First-principles data

[r2SCAN meta-GGA] Pr2Mo4O15 [P-1]: elastic stiffness constant C44 = 16.9 GPa, elastic stiffness constant C55 = 13.7 GPa, elastic stiffness constant C66 = 22.6 GPa, elastic stiffness constant C14 = -2.4 GPa, elastic stiffness constant C15 = 11.4 GPa, elastic stiffness constant C16 = -7.8 GPa
[r2SCAN+U] Y2NiCoO6 [P2_1/c, no. 14]: elastic stiffness constant C11 = 283 GPa, elastic stiffness constant C12 = 157 GPa, elastic stiffness constant C13 = 127 GPa, elastic stiffness constant C22 = 270 GPa, elastic stiffness constant C23 = 149 GPa, elastic stiffness constant C33 = 308 GPa
[r2SCAN meta-GGA] Ca2Pd2P [Immm, no. 71]: imaginary part of the interband dielectric function at 0.5 eV = 1.3, imaginary part of the interband dielectric function at 0.75 eV = 3.8, imaginary part of the interband dielectric function at 1 eV = 7.5, imaginary part of the interband dielectric function at 1.25 eV = 10, imaginary part of the interband dielectric function at 1.5 eV = 8.6, imaginary part of the interband dielectric function at 2 eV = 21
[HSE06 hybrid DFT] Li2Sc2Pd2PbSn [P-4m2, no. 115]: calculated Eg^dir = 0.67 eV, calculated Eg (with SOC) = 0.53 eV, calculated Eg^dir (with SOC) = 0.64 eV